First-principles data

- Pb$_{2}$HgO$_{2}$Cl$_{2}$(010) surface [C2/m], 5.8 Å thick film: PBEsol CBM depth below vacuum 3.40 eV
- InGa2AlAs4 [C2/m], neutral Cu interstitial, 32-atom cell: HSE06 N(E) within ~0.4 eV of E$_{F}$ 0.246 states/eV per atom
- CsRbPdS$_{2}$ [Imm2], neutral interstitial Li, pure-element reservoirs, 35-atom supercell: TM (remark: doubtful: it includes the strain energy of another functional's geometry) E$_{f}$ 0.52 eV
- YNbN2O [Pmc21], (010) surface, 12.3 Å film: HSE06 calculated E$_{g}$ 2.95 eV
- HfTiN2 [R3m], neutral Hf-on-Ti antisite, 28-atom cell, from the pure elements: PBEsol E$_{f}$ 0.02 eV
- Gd$_{6}$FeBi$_{2}$ [P$\bar{6}$2m], Sn substitutional on Bi, substituted fraction x = 1/6: PBEsol (remark: doubtful) a-axis lattice constant 8.280 Å, c 4.137 Å, mean dopant–neighbour distance over the 9 closest atoms 3.230 Å, volume change per atom -0.283 %
- nine-layer rhombohedral BaRuO$_{3}$: PBEsol N(E) within ~0.4 eV of E$_{F}$ 0.591 states/eV per atom
- BaGaGe [P63/mmc], La substituting for Ba (site 2 of 2), 1 in 12: r2SCAN+SOC N(E) within ~0.4 eV of E$_{F}$ 0.394 states/eV per atom